DFT results

compound  space group  system  theory  remark  result
GaN(10-10) with NH2 singly capping each uppermost Ga and H singly capping each uppermost N, 1.0 NH2 per nm² of which are substituted by Br  -  reaction NH2(surface) + HBr(g) → Br(surface) + NH3(g), 0.99 nm² supercell  RPBE//r2SCAN+rVV10  not checked against measurements  avg. reaction energy, zero to current coverage -1.08 eV
B4 zinc monoxide  -  Pt interstitial, lowest-energy structure on the migration pathway  r²SCAN  a rival form or path lies close; not checked against measurements  charge-state +1 relaxation volume, Fermi level pinned to the valence band edge 22.1 Å³; trace of the relaxation volume tensor for q = +1, EF at the CBM 23.8 Å³
Mo(CO)6 on the Si-terminated (110) surface of Mo5Si3  -  -  detailed balance with unit sticking on rev-vdW-DF2  this method missed its lab check on binding energies  desorption rate constant at 200 °C, log10(k/s⁻¹) 13.1; desorption rate constant at 300 °C, log10(k/s⁻¹) 13.6; desorption rate constant at 400 °C, log10(k/s⁻¹) 13.9
clean Ge(100)-p(2×2) with buckled dimers  -  surface Ge atom (bonded to 3 Ge, and to C of the adsorbate; 0.4 Å below the adsorbate-free surface's top heavy atom; one of 2 alike) beside the adsorbed product of the step AlMe2* → AlMe* + Me* (earlier: AlMe3 monomer dissociates at its bond to Me), at a coverage of 0.78/nm²  HSE06 ΔSCF on r2SCAN+rVV10 geometries  its lab check passed, but had no case like this; a 3p hole stands in for the 3d one; the product may have lower forms  Ge 3d5/2 binding energy (referenced to the vacuum level of the adsorbate-free surface, calibrated to one measured line) 33.84 eV; germanium 3d5/2 core-electron binding energy shift (ΔCEBE) from the same level in the substrate 0.02 eV
bixbyite diindium trioxide  Ia-3, cubic  C dopant on an O site complexed with a F dopant on an O site, charge 0, spin 1/2, about C1 symmetry, nucleus: In with 4 O at 2.11 to 2.23 Å and 1 C at 2.17 Å, 2.17 Å from the atom with the most spin  HSE06  this charge is never the stable one; the isotropic part lacks core polarization  indium-115 isotropic HFC constant 62.4 MHz; anisotropic ¹¹⁵In hyperfine interaction constant b (A∥ = a + 2b) 18.9 MHz
amorphous Si2N2O surface with 1.7 NH2/nm², 3.4 OH/nm² and 3.4 NH/nm²  -  etch step (*NH)2(*O)Si(OH) + HF(g) + HF(g) → (*NH)2SiF(OH) + *OH + HF(g) (HF breaking the Si-O back bond, with a second HF as the proton's relay), at the silicon atom that originally has 1.62 and 1.66 Å Si-O bonds and 1.70 and 1.73 Å Si-N bonds, losing the 1.66 Å bond, 1.18 nm² per cell  r2SCAN+rVV10  not checked against measurements; one patch of a glass that a learned potential made; one site of one small amorphous model; the surface is metastable, as it has a lower form  total adsorption energy of the two co-adsorbed reactants (negative for exothermic adsorption) -1.74 eV; ΔEr for the most favorable site identified (isolated reactants → isolated products) -0.92 eV
a shorted capacitor of polar (Pca21) Hf0.5Zr0.5O2 (001) between Ti-ended TiN(111) electrodes  -  8 cation planes thick, ordered alloy, rock-salt TiN strained to fit the film, abrupt single-domain model, polarization counted from cubic fluorite, with 1/6 O added for each outermost cation at its top interface, at the bottom electrode  RPBE on r2SCAN+rVV10 geometries  the same calculation in r2SCAN+rVV10 missed its lab check; sensitive to spin; includes any change in the interface's bonding  n-type SBH difference between polarization states (away from minus toward the electrode) 0.50 eV
4H-carborundum  P63mc, hexagonal  Si-on-C antisite defect complexed with a vanadium dopant on a Si site, lowest-energy configuration for each charge state  r²SCAN  not checked against measurements  minimum eigenvalue of the elastic dipole tensor P(q = -1), electron chemical potential at the VBM (positive for a defect that expands the host) 19.9 eV; middle eigenvalue of the elastic dipole tensor, charge state -1, EF at the valence band maximum (positive for lattice expansion) 28.8 eV; P1 in the -1 charge state for EF = Ev (elastic dipole principal values ordered P1 ≥ P2 ≥ P3, positive for dilatation of the crystal) 28.8 eV
Ga2O3 (amorphous)  -  Ga atom (bonded to 5 O; 2.00 Å from the defect) at an O vacancy (charge +2; the missing O was bonded to 3 Ga; nearest metals Ga at 1.7 Å, Ga at 2.0 Å, Ga at 2.8 Å, Ga at 3.3 Å and Ga at 3.3 Å)  r²SCAN  such values missed their lab check; a learned potential made the glass; includes a lasting rearrangement of the glass  C_Q(⁷¹Ga) 25.5 MHz; quadrupolar asymmetry parameter ηQ 0.14
amorphous oxide with a metal composition of In:Ga:Zn = 4:1:1  -  Ga atom (bonded to 4 O; 3.44 Å from the defect) at an O vacancy holding one H (charge -1; as H on metal; the missing O was bonded to 4 In; nearest metals In at 1.8 Å, In at 2.1 Å, In at 2.5 Å, In at 2.5 Å and Ga at 3.4 Å)  r²SCAN  such values missed their lab check; a learned potential made the glass; it may ionize in a larger cell; metals trap two of the electrons, and in HSE06 such forms are almost never as stable as charge +1  C_Q(⁷¹Ga) 10.8 MHz; quadrupolar asymmetry parameter ηQ 0.52
amorphous In-Ga-Zn oxide (In:Ga:Zn = 3:2:1)  -  O atom (bonded to 2 In and 2 Ga; 2.61 Å from the defect) at an O vacancy (charge 0; the missing O was bonded to 2 In, 1 Ga and 1 Zn; nearest metals In at 1.7 Å, Ga at 1.8 Å, Zn at 2.2 Å, In at 2.4 Å and In at 3.4 Å)  r²SCAN  not checked against measurements; a learned potential made the glass; with the core hole its sign may differ  initial-state chemical shift of the O 1s binding energy from its mean in the defect-free film 0.12 eV; initial-state ΔBE(O 1s) vs. the same atom without the defect 0.27 eV
w-Al0.67Sc0.33N:Y with Y at 16.7% of cation sites  -  (0001) film, +1% biaxial strain, Al24Sc16Y8N48 SQS cell, homogeneous polarization switching via the h-BN-like structure  r2SCAN+rVV10  not checked against measurements  ΔEsw (switching barrier) 131.5 meV per formula unit; energy difference between the reversed and initial states at fixed dopant positions -0.2 meV per formula unit
interstitial H near the interface of SiO2 on the polar faces of 4H-SiC (model 3)  -  1.4 Å into the amorphous SiO2 from interface 1, the Si face, (0001), of 4H-SiC against SiO2, bonded to 1 C at charge +1, bonded to 1 C at charge -1, Fermi level at the VBM of 4H-SiC, against H2 molecules  HISS  one site in one model; its rebonding leaves an atom further out short of a bond; not checked against measurements  defect formation energy E_f for q = +1 -2.43 eV; defect formation energy E_f for q = 0 -0.40 eV
perovskite SrHfO3 supercell of 8 formula units with 1 Hf replaced by Zn and another 2 by Nb  -  lowest-energy configuration found, zero stress, SG P-1, pseudocubic a ≤ b ≤ c, single-domain, 0 K, strain held fixed  PBEsol  not checked against measurements  dielectric constant along b between fields of ±1 MV/cm 41.5; induced dipole moment per unit volume along b in a 1 MV/cm field 3.58 μC cm⁻²; stored energy density ∫E dP from 0 to 1 MV/cm along b 1.78 J/cm³
t-HfO2 (110) slab in vacuum (P42/nmc, 6 cation layers)  -  Miller indices referred to a 3.6 × 3.6 × 5.2 Å cell, under +1.5% biaxial strain, clean surfaces, symmetry-constrained  r2SCAN+rVV10  not checked against measurements; keeps its phase only while its symmetry is held  energy relative to the most stable structure found for this film 231 meV per cation
interstitial H atom in amorphous InGaSnZnO of composition In:Ga:Sn:Zn = 2:1:1:2  -  sample #5, 145 atoms  r²SCAN  a learned potential made the glass; not checked against measurements  average relative energy across all O sites, with the most stable configuration found as zero, charge +1 0.83 eV; spread (standard deviation) of the site energies over all O sites, charge state +1 0.42 eV